Calculated properties

rev-vdW-DF2//r2SCAN+rVV10 run on EtOH adsorbed on α-cristobalite SiO2(101) with 2.4 OSiMe3 and 2.4 OH per nm², coverage 0.61 per nm², intact (remark: not checked against measurements; one of several forms of this termination) finished: adsorption energy (negative if bound) = -0.74 eV